{"formula": "GeRb2Se4Zn", "sg": "I-42m", "xc": "hybrid DFT (HSE06)", "computed energy band gap [eV]": 2.72}
{"formula": "PdRb2Se2", "sg": "Immm", "case": "neutral vacancy on the Se sublattice (VSe)", "xc": "DFT (r2SCAN)", "change in net magnetic moment per vacancy [Bohr magnetons]": 0.00}
{"formula": "beta-K2SO4-type thallium(I) selenate(101) slab", "xc": "DFT (r2SCAN)", "ionization energy [eV]": 6.32}
{"formula": "Sr3EuO4", "sg": "Cmmm", "case": "(201) surface", "xc": "r²SCAN+rVV10", "work function [eV]": 2.26}
{"formula": "K2Te2O5", "sg": "C2/c", "xc": "hybrid DFT (HSE06)", "computed energy band gap [eV]": 3.59}
{"formula": "Zr2TaTe6", "sg": "C2/m", "xc": "DFT (r2SCAN)", "magnetization M [μB/atom]": 0.00}
{"formula": "Hf3Cu2Ge3", "sg": "Cmcm", "case": "(130) surface", "xc": "RPBE", "remark": "on (130), with the saddle 0.53 eV below the gas", "RPBE activation energy for N2 dissociation from the gas phase [eV]": 0.00}
{"formula": "NiPd5", "sg": "P4/mmm", "xc": "DFT (r2SCAN)", "magnetization M [μB/atom]": 0.45}